At the HSE06+D3(BJ) level, C14H16N2Se6 (P-1) (at 4 GPa) (remark: doubtful) shows a hole effective mass (harmonic mean over directions) of 1.566 mₑ.
According to r2SCAN, Zn<sub>2</sub>MoO<sub>4</sub> (C2/c) (ε = +2.4% along [010], all other strain components zero) has a hole effective mass (harmonic mean over directions) of 0.389 mₑ, an elastic strain energy of 1.951 meV per atom and a σ<sub>uniaxial</sub> (tensile > 0) of 2.280 GPa.
At the SCAN level, CaSnAs2O8 (C2/m) (remark: doubtful) shows a hole effective mass (harmonic mean over directions) of 2.123 mₑ.
According to LDA, C<sub>10</sub>H<sub>10</sub>Br<sub>2</sub>N<sub>2</sub>Pd (C2/m) (-3% biaxial strain parallel to (100)) (remark: doubtful) has a hole effective mass (harmonic mean over directions) of 2.835 mₑ.
At the PBEsol level, LiAgMoO<sub>4</sub> (I-4) (remark: doubtful) shows a hole effective mass (harmonic mean over directions) of 8.844 mₑ.
At the HLE17 level, SrAu2SnSe4 (I222) shows a hole effective mass (harmonic mean over directions) of 0.767 mₑ.
According to HSE06, CuGeF<sub>4</sub> (C2/c) has a hole effective mass (harmonic mean over directions) of 2.749 mₑ and a maximum site-projected spin moment of 0.824 μB.
At the LDA level, α-B (+2.4% biaxial strain parallel to (11-20)) shows a hole effective mass (harmonic mean over directions) of 0.309 mₑ. When unstrained B (β-rhombohedral, R-3m) is measured, the hole mass is 1.8 m_e.
At the PBEsol+D3(BJ) level, SiCl<sub>4</sub> (I-43m) (pressurized to 2 GPa) shows a hole effective mass (harmonic mean over directions) of 1.591 mₑ.
According to MS2, ZnAl4As4S (R3m) (-2.4% biaxial strain in the (0001) plane) has a hole effective mass (harmonic mean over directions) of 0.366 mₑ.
According to r2SCAN, Cd<sub>5</sub>S<sub>2</sub>Se<sub>2</sub>Te (P1) (remark: doubtful: the gap is so narrow that the bands may be inverted) has a hole effective mass (harmonic mean over directions) of 0.363 mₑ.
According to r2SCAN, orthorhombic YAlO<sub>3</sub> has a hole effective mass (harmonic mean over directions) of 1.048 mₑ.
According to r2SCAN, CH<sub>7</sub>P<sub>7</sub>O<sub>4</sub> (Pc) has a hole effective mass (harmonic mean over directions) of 1.515 mₑ.
At the PBEsol level, HgAt2 (I-42d) shows a hole effective mass (harmonic mean over directions) of 0.268 mₑ, an arithmetic mean of the Voigt and Reuss shear moduli of 5.35 GPa, a Hill-averaged Young's modulus of 13.72 GPa, a C<sub>11</sub> of 14.30 GPa and a C<sub>12</sub> of 7.87 GPa.
According to TASK, ZnTe (P6422) (-3% biaxial strain in the (10-10) plane, other dimensions held) has a hole effective mass (harmonic mean over directions) of 0.269 mₑ. As measured, unstrained ZnTe (phase not stated) has a hole mass of 0.6 m_e (300 K, zincblende and wurtzite not distinguished).
At the PBEsol level, orthorhombic BeSiN<sub>2</sub> (Pna2<sub>1</sub>) (+0.75% biaxial strain parallel to (001)) shows a hole effective mass (harmonic mean over directions) of 0.737 mₑ, an elastic strain energy of 1.593 meV per atom and an average in-plane stress (tensile positive) of 4.211 GPa.
At the revTPSS level, Li2HgSnS2Se2 (Fmm2) shows a hole effective mass (harmonic mean over directions) of 0.463 mₑ.
At the rVV10 level, C<sub>4</sub>H<sub>10</sub>N<sub>4</sub>Se<sub>2</sub> (P2<sub>1</sub>/c) shows a hole effective mass (harmonic mean over directions) of 1.551 mₑ.
At the mBJ level, zinc blende BeS ((111) plane strained biaxially by +1.5%, remaining dimensions unchanged) shows a hole effective mass (harmonic mean over directions) of 0.580 mₑ.
At the LDA level, C<sub>4</sub>H<sub>7</sub>N<sub>3</sub>Se<sub>2</sub> (P2<sub>1</sub>/c) (remark: doubtful: the cells may differ in a second way, such as a distortion that only some of them made, so their differences needn't come from the stated change) shows a hole effective mass (harmonic mean over directions) of 1.055 mₑ.
At the PBEsol level, ordered Cd<sub>0.5</sub>Zn<sub>0.5</sub>Te (P-4m2) shows a hole effective mass (harmonic mean over directions) of 0.158 mₑ and a median photon energy hν for optical transitions of 4.109 eV.
According to r2SCAN, La<sub>2</sub>InGaC<sub>2</sub>O<sub>2</sub> (P3m1) has a hole effective mass (harmonic mean over directions) of 0.750 mₑ, an arithmetic mean of the Voigt and Reuss shear moduli of 60.95 GPa, a Hill-averaged Young's modulus of 157.4 GPa, a C<sub>11</sub> of 212.1 GPa and a C<sub>12</sub> of 87.16 GPa.
According to r2SCAN+D3(BJ), Nb<sub>3</sub>TeI<sub>7</sub> (P3m1) (uniaxial [11-20] strain of -1.6%) (remark: doubtful) has a hole effective mass (harmonic mean over directions) of 1.924 mₑ.
At the MS0 level, ULa<sub>2</sub>O<sub>6</sub> (P-3m1) shows a hole effective mass (harmonic mean over directions) of 1.784 mₑ.